Relaxed structures from a DFT study of Na on Zn's site next to interstitial H in ZnS (F-43m)

They can include metastable forms and reference structures, such as a clean host or a free molecule. Learned potentials proposed many of the starting structures, and made any amorphous part.

A periodic cell (HNaS128Zn127, charge -2), relaxed in DD-r2SCAN (18.4% exact exchange):
257
Lattice="-10.7864 10.7864 10.7864 10.7864 -10.7864 10.7864 10.7864 10.7864 -10.7864" pbc="T T T"
S 9.448 9.429 -9.429
Zn 10.791 8.086 -8.075
S 9.449 6.735 -6.733
S 6.748 9.431 -6.736
Zn 5.395 5.39 -5.39
Zn 13.448 8.048 -5.356
Zn 8.103 8.087 -5.391
Zn 10.791 10.77 -5.39
Zn 10.836 5.427 -5.336
S 4.045 4.042 -4.04
S 6.735 6.744 -4.049
S 12.2 6.7 -3.996
S 4.046 9.435 -4.044
S 9.447 9.431 -4.039
S 6.747 12.128 -4.041
Zn 5.403 2.701 -2.693
Zn 2.693 5.384 -2.689
Zn 8.105 5.398 -2.7
Zn 10.829 8.035 -2.73
Zn 5.394 8.089 -2.699
Zn 8.098 10.775 -2.7
Zn 5.392 13.483 -2.708
Zn 15.837 2.98 -2.379
Zn 13.766 5.051 -2.378
S 11.863 4.165 -1.465
H 14.791 4.005 -1.416
S 9.38 6.806 -1.354
S 1.356 9.445 -1.353
S 6.718 9.459 -1.351
S 4.04 12.142 -1.354
S 1.355 14.827 -1.354
S 6.736 14.827 -1.351
S 4.04 17.523 -1.351
S 4.046 1.356 -1.347
S 1.342 4.041 -1.344
S 6.748 4.048 -1.347
S 4.046 6.737 -1.349
S 12.121 9.44 -1.348
Na 13.531 2.745 -0.084
Zn 5.399 0.007 -0.003
Zn 10.781 -0.005 0.023
Zn 2.69 2.694 0.001
Zn 8.113 2.699 -0.001
Zn 18.885 2.686 0.01
Zn 5.404 5.395 0.001
Zn 10.72 5.441 -0.004
Zn 2.696 8.085 -0.005
Zn 8.062 8.122 0.004
Zn 13.471 8.099 0.01
Zn 0.008 10.795 -0.005
Zn 5.382 10.8 0.003
Zn 10.782 10.778 -0.001
Zn 2.697 13.484 0.004
Zn 8.087 13.48 0
Zn 0.013 16.169 0.003
Zn 5.385 16.172 0.002
Zn 2.693 18.874 0
S 1.348 1.344 1.35
S 6.745 1.349 1.346
S 4.048 4.04 1.34
S 1.347 6.739 1.344
S 4.042 9.432 1.34
S -1.334 9.453 1.345
S 1.349 12.136 1.348
S 6.739 12.137 1.348
S 1.35 17.526 1.348
S 14.838 -1.368 1.373
S 12.04 1.254 1.444
S 17.533 1.338 1.358
S -1.337 4.043 1.367
S 9.418 4.053 1.373
S 12.124 6.747 1.358
S 6.733 6.751 1.356
S 9.428 9.448 1.358
S 4.042 14.829 1.352
S 14.967 4.181 1.522
Zn 5.39 -2.686 2.685
Zn 10.784 -2.69 2.697
Zn 16.182 -2.704 2.705
Zn 2.694 -0.005 2.699
Zn 8.096 -0.002 2.697
Zn 13.459 -0.007 2.7
Zn 18.875 0 2.695
Zn 0.001 2.691 2.704
Zn 5.398 2.695 2.692
Zn 10.779 2.673 2.7
Zn 16.207 2.719 2.726
Zn -2.699 5.4 2.702
Zn 2.693 5.381 2.683
Zn 8.082 5.396 2.705
Zn 13.505 5.422 2.726
Zn -0.003 8.09 2.693
Zn 5.394 8.102 2.708
Zn 10.786 8.089 2.695
Zn 2.699 10.777 2.694
Zn 8.085 10.792 2.711
Zn -0.01 13.486 2.694
Zn 5.39 13.482 2.712
Zn -2.685 16.181 2.708
Zn 2.695 16.177 2.712
S 4.042 -4.016 4.019
S 1.358 -1.351 4.047
S 6.739 -1.347 4.042
S 14.839 1.338 4.047
S 4.045 1.352 4.04
S 1.353 4.04 4.048
S 12.124 4.053 4.047
S 4.044 6.721 4.024
S 1.343 9.432 4.036
S -1.355 12.13 4.036
S 4.048 12.107 4.026
S 1.32 14.835 4.026
S 12.133 -1.378 4.074
S -1.339 1.338 4.053
S 9.408 1.347 4.074
S -3.995 4.049 4.093
S 6.73 4.045 4.052
S -1.337 6.744 4.053
S 9.43 6.749 4.051
S -4.043 9.45 4.053
S 6.734 9.45 4.054
Zn 2.674 13.461 5.349
Zn 8.087 -2.699 5.392
Zn 13.483 -2.711 5.405
Zn 5.388 -0.003 5.39
Zn 10.784 -0.002 5.384
Zn 16.18 -0.001 5.387
Zn -2.671 2.688 5.415
Zn 2.698 2.691 5.398
Zn 8.074 2.697 5.405
Zn 13.484 2.699 5.366
Zn 0.003 5.39 5.396
Zn 5.389 5.395 5.396
Zn 10.784 5.394 5.387
Zn -2.696 8.091 5.392
Zn 2.695 8.066 5.364
Zn 8.086 8.104 5.395
Zn -5.397 10.79 5.396
Zn 0.002 10.789 5.394
Zn 10.769 10.792 5.396
Zn 8.047 13.449 5.43
Zn -2.721 13.482 5.364
Zn 5.426 10.836 5.451
S 4.048 14.835 6.553
S 12.135 -4.057 6.75
S 6.744 -4.042 6.732
S 4.043 -1.341 6.728
S 9.439 -1.347 6.741
S 1.353 1.343 6.745
S 6.729 1.349 6.75
S 12.136 1.351 6.732
S 4.042 4.045 6.746
S 9.434 4.046 6.743
S 14.831 4.046 6.733
S -4.043 6.744 6.747
S 1.347 6.737 6.739
S 6.744 6.736 6.738
S 12.127 6.747 6.746
S -1.352 9.435 6.738
S 4.052 9.384 6.681
S 9.43 9.447 6.747
S -4.05 12.134 6.739
S 1.339 12.126 6.733
S -1.403 14.84 6.681
S -1.331 4.042 6.759
S -6.745 9.456 6.759
S 6.699 12.201 6.79
Zn 2.701 10.725 8.043
Zn -0.062 13.488 8.043
Zn 10.765 -8.089 8.094
Zn 8.107 -5.387 8.079
Zn 5.398 -2.679 8.079
Zn 10.792 -2.691 8.087
Zn 2.696 -0.021 8.094
Zn 8.095 0.006 8.087
Zn 13.484 0.006 8.079
Zn 0.012 2.689 8.099
Zn 5.383 2.694 8.098
Zn 10.791 2.699 8.079
Zn -2.699 5.388 8.089
Zn 2.701 5.404 8.093
Zn 8.088 5.395 8.088
Zn 13.482 5.393 8.078
Zn -5.399 8.088 8.089
Zn -0.006 8.086 8.091
Zn 5.398 8.106 8.086
Zn 10.775 8.099 8.087
Zn -8.098 10.799 8.099
Zn -2.701 10.781 8.091
Zn 8.034 10.83 8.056
S 4.165 11.864 9.321
S 9.453 -4.028 9.435
S 6.758 -1.332 9.435
S -1.35 1.348 9.439
S 4.04 1.343 9.442
S 9.444 1.357 9.434
S 1.356 4.047 9.439
S 6.736 4.047 9.437
S -1.356 6.732 9.436
S 4.047 6.749 9.439
S 9.458 6.719 9.436
S -9.439 9.437 9.439
S -4.055 9.431 9.436
S 1.326 9.421 9.433
S 6.805 9.38 9.433
S -1.366 12.113 9.433
S 9.439 12.121 9.439
S 6.836 -6.695 9.477
S 4.09 -3.95 9.477
Zn 5.4 -5.386 10.799
Zn 10.772 -5.396 10.787
Zn 8.1 -2.685 10.788
Zn 5.39 -0.013 10.787
Zn 2.693 2.691 10.788
Zn 8.085 2.697 10.782
Zn 0.006 5.399 10.783
Zn 5.394 5.404 10.787
Zn -2.71 8.077 10.784
Zn 2.699 8.113 10.785
Zn 8.121 8.062 10.791
Zn 5.44 10.721 10.782
Zn 10.778 10.783 10.785
S 1.343 1.348 12.136
S 6.738 1.347 12.13
S -1.34 4.044 12.122
S 4.039 4.048 12.126
S 9.432 4.043 12.126
S -4.054 6.733 12.13
S 1.349 6.746 12.133
S 6.751 6.733 12.142
S -6.743 9.447 12.122
S -1.378 9.409 12.136
S 6.785 -4.001 12.158
S 4.043 -1.336 12.154
Zn 5.4 -2.698 13.488
Zn 2.691 0.002 13.491
Zn 8.089 -0.002 13.479
Zn -0.006 2.695 13.486
Zn 5.381 2.694 13.47
Zn -2.687 5.39 13.472
Zn 2.694 5.399 13.479
S 1.338 -1.338 14.839
S -1.352 1.359 14.833
S 4.04 1.354 14.835
S -4.016 4.042 14.805
S 1.351 4.046 14.826
S 6.72 4.045 14.81
S -1.348 6.739 14.828
S 4.044 6.731 14.838
S 4.048 -3.994 14.88
Zn -5.375 5.412 16.122
Zn 5.398 -5.388 16.169
Zn 2.687 -2.67 16.201
Zn 2.691 2.699 16.184
Zn -0.004 5.389 16.177
S 1.342 1.353 17.531
S -1.342 4.044 17.514

A periodic cell (HNaS128Zn127), relaxed in r2SCAN:
257
Lattice="-10.7803 10.7803 10.7803 10.7803 -10.7803 10.7803 10.7803 10.7803 -10.7803" pbc="T T T"
S 9.433 9.423 -9.423
Zn 10.783 8.084 -8.084
Zn 8.129 10.802 -8.054
S 9.429 6.738 -6.738
S 6.755 9.44 -6.723
Zn 5.391 5.382 -5.381
Zn 10.773 5.392 -5.392
Zn 8.094 8.083 -5.378
Zn 5.391 10.782 -5.385
S 14.769 4.119 -4.118
S 12.111 6.756 -4.051
S 4.039 4.04 -4.04
S 9.42 4.048 -4.048
S 6.733 6.738 -4.041
S 4.042 9.433 -4.041
S 9.433 9.438 -4.035
S 6.74 12.131 -4.044
S 4.047 14.824 -4.035
Zn 16.018 2.772 -2.771
Zn 5.388 2.693 -2.693
Zn 10.776 2.704 -2.704
Zn 8.08 5.391 -2.693
Zn 13.445 5.415 -2.694
Zn 5.388 8.084 -2.692
Zn 10.773 8.092 -2.687
Zn 2.693 10.779 -2.692
Zn 8.083 10.784 -2.693
Zn 5.393 13.473 -2.693
Zn 2.701 16.164 -2.687
S 9.433 1.351 -1.35
S 14.661 1.442 -1.442
S 12.083 4.086 -1.356
S 4.036 1.349 -1.349
S 20.156 1.333 -1.333
S 6.733 4.042 -1.346
S 17.503 3.986 -1.333
S 4.039 6.736 -1.349
S 14.826 6.728 -1.347
S 9.412 6.754 -1.347
S 6.732 9.437 -1.348
S 4.047 12.123 -1.348
S 1.363 14.803 -1.347
Na 17.078 0.909 -0.909
Zn 5.386 0.004 -0.004
Zn 10.775 0.001 -0.001
Zn 21.537 -0.001 0.002
Zn 2.687 2.694 0.001
Zn 8.083 2.693 -0.003
Zn 13.444 2.74 -0.021
Zn 0.035 5.425 -0.011
Zn 5.386 5.39 0.002
Zn 10.755 5.414 0.003
Zn 16.168 5.367 0.002
Zn 2.708 8.099 0
Zn 8.073 8.095 0.006
Zn 13.479 8.077 0
Zn -0.001 10.777 0.002
Zn 5.394 10.784 0.004
Zn 2.704 13.464 0.006
Zn 8.083 13.473 0.002
Zn 0.024 16.145 0.003
Zn 2.687 18.87 0
H 15.489 -0.681 0.681
S 4.037 -1.34 1.341
S 9.431 -1.348 1.348
S 1.337 1.347 1.345
S 6.738 1.342 1.343
S 12.113 1.366 1.34
S 4.038 4.039 1.345
S 9.425 4.043 1.343
S 12.126 6.739 1.347
S 1.348 17.516 1.347
S 14.812 4.043 1.358
S -1.272 4.119 1.401
S 6.731 6.74 1.35
S 1.367 6.757 1.35
S 4.049 9.44 1.352
S 9.429 9.436 1.352
S 1.349 12.121 1.35
S 6.739 12.129 1.354
S 4.045 14.819 1.352
S 14.711 -1.459 1.459
S 17.612 1.442 1.509
Zn 5.39 -2.682 2.682
Zn 10.769 -2.695 2.695
Zn 2.687 0 2.691
Zn 8.082 -0.001 2.697
Zn 0.025 2.694 2.725
Zn 5.384 2.683 2.686
Zn 10.768 2.704 2.698
Zn 16.191 2.739 2.726
Zn -2.696 5.415 2.725
Zn 2.699 5.392 2.695
Zn 8.077 5.383 2.688
Zn 13.474 5.393 2.697
Zn 0.002 8.09 2.695
Zn 5.39 8.089 2.703
Zn 10.782 8.086 2.691
Zn 2.699 10.781 2.703
Zn 8.083 10.78 2.703
Zn -0.007 13.468 2.688
Zn 5.389 13.474 2.703
Zn -2.686 16.158 2.698
Zn 2.695 16.173 2.691
Zn 16.257 -2.754 2.755
Zn 13.416 0.087 2.755
S 4.04 -4.023 4.023
S 9.432 -4.046 4.046
S 14.82 -4.048 4.048
S 6.739 -1.351 4.045
S 1.348 -1.347 4.044
S 12.122 -1.349 4.048
S 4.04 1.341 4.041
S 9.431 1.344 4.042
S 6.737 4.023 4.027
S 12.128 4.039 4.042
S 4.043 6.736 4.042
S 9.441 6.721 4.024
S 1.345 9.434 4.041
S -1.368 12.128 4.027
S 1.331 14.832 4.024
S -1.305 1.357 4.088
S 14.83 1.366 4.057
S -4.034 4.086 4.087
S 1.366 4.052 4.059
S -1.339 6.756 4.059
S 6.737 9.436 4.053
S 4.045 12.127 4.053
S 9.424 12.132 4.052
S 6.742 14.815 4.052
Zn 5.401 -5.355 5.355
Zn 10.772 -5.398 5.399
Zn 2.695 -2.69 5.388
Zn 8.083 -2.7 5.396
Zn 13.475 -2.695 5.401
Zn 0.024 -0.002 5.415
Zn 5.388 -0.003 5.391
Zn 10.771 0.002 5.399
Zn -2.687 2.704 5.394
Zn 2.701 2.688 5.397
Zn 8.083 2.69 5.389
Zn 13.472 2.704 5.402
Zn -5.393 5.414 5.415
Zn 0.001 5.392 5.397
Zn 5.387 5.365 5.366
Zn 10.782 5.384 5.389
Zn -2.703 8.092 5.397
Zn 2.693 8.084 5.388
Zn 8.084 8.055 5.365
Zn -0.025 10.778 5.366
Zn 5.388 10.779 5.414
Zn -2.701 13.473 5.389
Zn 2.665 13.475 5.365
Zn 8.065 13.455 5.423
S 9.424 -6.746 6.747
S 6.742 -4.052 6.746
S 12.124 -4.046 6.738
S 4.045 -1.352 6.742
S 9.43 -1.35 6.74
S 6.736 1.344 6.738
S 12.128 1.344 6.739
S 4.047 4.036 6.737
S 9.438 4.031 6.732
S 1.348 6.738 6.741
S 6.746 6.693 6.695
S 12.146 6.721 6.729
S -6.742 9.436 6.742
S -1.355 9.438 6.737
S 4.032 9.423 6.738
S 9.508 9.38 6.662
S -4.047 12.127 6.738
S 1.302 12.137 6.695
S 1.363 1.347 6.758
S -1.342 4.048 6.75
S -4.043 6.754 6.758
S 6.723 12.114 6.795
Zn 5.411 8.055 8.041
Zn 8.161 10.628 8.009
Zn 2.664 10.801 8.041
Zn 10.747 -8.105 8.105
Zn 8.065 -5.423 8.105
Zn 13.47 -5.396 8.087
Zn 5.389 -2.703 8.087
Zn 10.774 -2.7 8.087
Zn 2.704 -0.006 8.097
Zn 8.083 -0.002 8.088
Zn 0.001 2.693 8.09
Zn 5.393 2.694 8.087
Zn 10.781 2.69 8.087
Zn -2.697 5.391 8.09
Zn 2.692 5.378 8.076
Zn 8.094 5.386 8.077
Zn -5.397 8.095 8.097
Zn -0.012 8.083 8.076
Zn 10.805 8.055 8.086
Zn -2.697 10.784 8.087
S 6.832 9.272 9.339
S 12.118 -6.746 9.429
S 9.424 -4.052 9.429
S 1.349 -1.35 9.44
S 6.739 -1.353 9.432
S 12.125 -1.351 9.432
S -1.348 1.347 9.437
S 4.047 1.348 9.438
S 9.432 1.344 9.434
S -4.044 4.042 9.437
S 1.348 4.042 9.437
S 6.74 4.044 9.43
S -6.741 6.74 9.44
S -1.349 6.738 9.437
S 4.05 6.723 9.415
S 9.476 6.693 9.424
S -4.042 9.437 9.438
S 1.333 9.44 9.415
S 12.118 9.436 9.433
Zn 2.635 8.026 10.694
Zn 8.083 -2.703 10.781
Zn -0.001 -0.001 10.784
Zn 5.394 -0.004 10.776
Zn 2.693 2.692 10.782
Zn 8.083 2.694 10.777
Zn -5.392 5.39 10.784
Zn -0.009 5.382 10.779
Zn 5.391 5.385 10.779
Zn -2.699 8.084 10.782
Zn 8.129 8.055 10.759
Zn 8.161 -8.009 10.932
S 6.737 -4.052 12.125
S 4.049 -1.352 12.121
S 9.429 -1.352 12.125
S 1.345 1.349 12.131
S 6.732 1.348 12.124
S -1.35 4.04 12.131
S 4.042 4.041 12.128
S 9.433 4.035 12.123
S -4.042 6.736 12.131
S 1.341 6.732 12.13
S 6.755 6.723 12.121
Zn 5.39 -2.703 13.472
Zn 2.708 0 13.462
Zn 8.073 -0.006 13.466
Zn -0.006 2.693 13.481
Zn 5.388 2.692 13.477
Zn -2.697 5.384 13.481
Zn 2.695 5.38 13.476
S 4.043 -4.041 14.825
S 1.367 -1.35 14.804
S 6.731 -1.35 14.821
S 4.039 1.349 14.825
S 1.344 4.042 14.827
S 6.733 4.042 14.823
Zn 0.035 0.011 16.136
Zn 2.699 -2.694 16.168
Zn 5.386 -0.001 16.171
Zn 2.69 2.693 16.177
S 1.338 1.352 17.526
Zn 2.687 0 18.867

A periodic cell (HNaS128Zn127, charge -2), relaxed in r2SCAN:
257
Lattice="-10.7803 10.7803 10.7803 10.7803 -10.7803 10.7803 10.7803 10.7803 -10.7803" pbc="T T T"
S 9.442 9.424 -9.424
Zn 10.785 8.082 -8.071
S 9.444 6.732 -6.729
S 6.744 9.426 -6.733
Zn 5.391 5.387 -5.387
Zn 13.439 8.044 -5.353
Zn 8.098 8.083 -5.389
Zn 10.785 10.764 -5.387
Zn 10.829 5.425 -5.333
S 4.042 4.04 -4.038
S 6.731 6.741 -4.047
S 12.196 6.693 -3.991
S 4.043 9.43 -4.042
S 9.441 9.426 -4.037
S 6.743 12.121 -4.039
Zn 5.4 2.7 -2.691
Zn 2.692 5.381 -2.687
Zn 8.1 5.396 -2.699
Zn 10.823 8.03 -2.73
Zn 5.391 8.085 -2.698
Zn 8.093 10.77 -2.698
Zn 5.389 13.475 -2.707
Zn 15.826 2.978 -2.376
Zn 13.758 5.046 -2.376
S 11.853 4.165 -1.465
H 14.778 3.998 -1.423
S 9.374 6.803 -1.353
S 1.355 9.439 -1.352
S 6.714 9.454 -1.351
S 4.037 12.136 -1.353
S 1.355 14.818 -1.353
S 6.732 14.819 -1.35
S 4.038 17.513 -1.35
S 4.044 1.356 -1.346
S 6.745 4.046 -1.346
S 4.044 6.733 -1.349
S 12.114 9.433 -1.347
Na 13.52 2.741 -0.085
Zn 5.395 0.007 -0.003
Zn 10.773 -0.006 0.024
Zn 2.689 2.692 0.001
Zn 8.108 2.698 -0.001
Zn 5.401 5.392 0.001
Zn 10.711 5.439 -0.004
Zn 2.695 8.081 -0.005
Zn 8.056 8.118 0.004
Zn 0.009 10.79 -0.005
Zn 5.379 10.795 0.003
Zn 10.776 10.772 -0.001
Zn 2.696 13.477 0.004
Zn 8.082 13.473 -0.001
Zn 0.014 16.16 0.003
Zn 5.382 16.162 0.002
Zn 2.692 18.863 -0.001
S 1.346 1.344 1.349
S 6.742 1.348 1.346
S 4.045 4.037 1.339
S 1.346 6.735 1.343
S -1.332 9.449 1.345
S 4.04 9.427 1.339
S 1.349 12.13 1.347
S 6.735 12.13 1.347
S 1.349 17.516 1.347
S 14.83 -1.366 1.372
S 12.032 1.252 1.445
S 17.522 1.338 1.356
S -1.337 4.041 1.367
S 9.413 4.05 1.372
S 6.729 6.748 1.355
S 12.118 6.742 1.356
S 9.424 9.442 1.356
S 4.039 14.82 1.351
S 14.96 4.181 1.518
Zn 5.386 -2.685 2.683
Zn 10.777 -2.689 2.697
Zn 16.172 -2.703 2.703
Zn 2.692 -0.005 2.697
Zn 8.09 -0.003 2.697
Zn 13.45 -0.009 2.7
Zn 18.864 0.001 2.693
Zn 0.001 2.69 2.703
Zn 5.395 2.693 2.691
Zn 10.771 2.671 2.7
Zn 16.198 2.719 2.725
Zn -2.694 5.398 2.703
Zn 2.692 5.378 2.682
Zn 8.077 5.392 2.703
Zn 13.499 5.419 2.725
Zn -0.002 8.086 2.692
Zn 5.391 8.097 2.706
Zn 10.78 8.084 2.693
Zn 2.698 10.771 2.692
Zn 8.081 10.785 2.709
Zn -0.01 13.479 2.692
Zn 5.388 13.475 2.71
Zn -2.684 16.172 2.706
Zn 2.694 16.169 2.71
S 4.038 -4.013 4.017
S 1.357 -1.35 4.045
S 6.734 -1.347 4.04
S 14.83 1.338 4.043
S 4.043 1.35 4.038
S 1.353 4.038 4.046
S 6.727 4.042 4.049
S 12.118 4.051 4.043
S 4.042 6.716 4.021
S 9.426 6.745 4.048
S 1.343 9.427 4.035
S -1.354 12.124 4.035
S 4.047 12.1 4.024
S 1.319 14.828 4.024
S 12.125 -1.378 4.072
S -1.339 1.338 4.05
S 9.401 1.346 4.072
S -3.992 4.047 4.091
S -1.335 6.742 4.053
S -4.039 9.446 4.053
S 6.731 9.444 4.051
Zn 2.673 13.454 5.343
Zn 8.081 -2.698 5.39
Zn 13.475 -2.711 5.403
Zn 5.384 -0.004 5.388
Zn 10.777 -0.003 5.381
Zn 16.17 -0.001 5.383
Zn -2.669 2.687 5.412
Zn 2.697 2.69 5.395
Zn 8.069 2.695 5.403
Zn 13.477 2.697 5.363
Zn 0.004 5.387 5.394
Zn 5.387 5.392 5.393
Zn 10.779 5.39 5.383
Zn -2.694 8.087 5.39
Zn 2.695 8.061 5.36
Zn 8.082 8.098 5.391
Zn -5.394 10.785 5.394
Zn 0.003 10.784 5.392
Zn 5.424 10.83 5.447
Zn 10.764 10.786 5.393
Zn 8.043 13.44 5.427
Zn -2.72 13.476 5.36
S 4.046 14.827 6.547
S 12.127 -4.055 6.747
S 6.739 -4.041 6.728
S 4.04 -1.342 6.724
S 9.432 -1.347 6.738
S 1.352 1.342 6.741
S 6.724 1.348 6.747
S 12.129 1.35 6.728
S 4.039 4.043 6.742
S 9.429 4.044 6.738
S 14.823 4.043 6.728
S -4.04 6.741 6.744
S 1.347 6.734 6.736
S 6.74 6.732 6.733
S 12.12 6.743 6.741
S -1.351 9.43 6.735
S 4.051 9.378 6.676
S 9.425 9.442 6.743
S -4.047 12.128 6.736
S 1.34 12.121 6.73
S -1.403 14.832 6.676
S -1.33 4.04 6.756
S -6.741 9.451 6.756
S 6.693 12.196 6.789
Zn 2.7 10.718 8.037
Zn 8.03 10.823 8.05
Zn -0.063 13.481 8.037
Zn 10.759 -8.085 8.089
Zn 8.102 -5.385 8.075
Zn 5.395 -2.678 8.075
Zn 10.786 -2.689 8.083
Zn 2.695 -0.021 8.089
Zn 8.09 0.006 8.083
Zn 13.477 0.006 8.074
Zn 0.013 2.687 8.095
Zn 5.38 2.692 8.093
Zn 10.785 2.697 8.074
Zn -2.697 5.385 8.084
Zn 2.7 5.401 8.089
Zn 8.084 5.391 8.083
Zn 13.475 5.39 8.073
Zn -5.396 8.084 8.084
Zn -0.006 8.081 8.087
Zn 5.395 8.101 8.081
Zn 10.769 8.094 8.082
Zn -8.094 10.794 8.095
Zn -2.7 10.775 8.087
S 4.164 11.854 9.315
S 12.121 -6.742 9.437
S 9.447 -4.026 9.43
S 6.754 -1.332 9.43
S -1.349 1.347 9.433
S 4.038 1.341 9.437
S 9.439 1.356 9.428
S 1.355 4.044 9.434
S 6.732 4.045 9.432
S -1.355 6.729 9.431
S 4.045 6.746 9.434
S 9.454 6.715 9.43
S -9.434 9.432 9.433
S -4.052 9.426 9.431
S 1.325 9.417 9.428
S 6.802 9.375 9.427
S -1.364 12.106 9.428
S 9.433 12.115 9.433
S 6.829 -6.69 9.473
S 4.089 -3.951 9.473
Zn 8.093 -8.095 10.789
Zn 5.406 -5.374 10.801
Zn 10.766 -5.392 10.781
Zn 2.685 -2.686 10.789
Zn 8.099 -2.681 10.782
Zn 5.387 -0.013 10.781
Zn 2.692 2.689 10.782
Zn 8.08 2.695 10.775
Zn 0.007 5.396 10.777
Zn 5.391 5.401 10.781
Zn -2.709 8.072 10.778
Zn 2.697 8.108 10.779
Zn 8.117 8.057 10.784
Zn 5.438 10.712 10.776
Zn 10.771 10.777 10.779
S 4.041 -1.336 12.147
S 1.343 1.347 12.129
S 6.734 1.346 12.123
S -1.339 4.041 12.114
S 4.036 4.046 12.119
S 9.426 4.041 12.119
S -4.052 6.729 12.123
S 1.348 6.742 12.126
S 6.747 6.73 12.135
S -6.74 9.442 12.114
S -1.379 9.402 12.13
S 6.785 -3.995 12.155
Zn 5.397 -2.694 13.483
Zn 2.69 0.002 13.483
Zn 8.085 -0.001 13.472
Zn -0.006 2.693 13.478
Zn 5.377 2.692 13.462
Zn -2.685 5.387 13.464
Zn 2.692 5.395 13.471
S 1.337 -1.338 14.831
S -1.351 1.358 14.825
S 4.038 1.353 14.826
S -4.013 4.039 14.797
S 1.35 4.043 14.818
S 6.716 4.043 14.801
S -1.348 6.735 14.821
S 4.041 6.727 14.83
S 4.046 -3.992 14.871
Zn -5.372 5.409 16.11
Zn 5.395 -5.385 16.161
Zn 2.686 -2.669 16.192
Zn 2.689 2.697 16.175
Zn -0.004 5.385 16.168
S 1.341 1.353 17.521
S -1.343 4.041 17.504
